Simulation summary

Task: estimate the PET-OMat-S (machine-learned potential) result for LiAg2 (No. 164).
Answer: formation energy -0.13 eV per atom

Q: What does GGA-PBE give for CaCo6As4 (No. 187)?
A: The largest spin moment on one atom is 0.120 μB.